Simulation summary

[GFN1-xTB (tight binding)] Sn2Si3 (R-3m): average volume per atom = 26 Å3/atom
[r²SCAN+rVV10] Nb3HfO8 (Immm): D(E) averaged from about 0.4 eV below to about 0.4 eV above EF = 0.282 states/eV per atom, ΔE relative to the Cmmm configuration = -41.21 meV per atom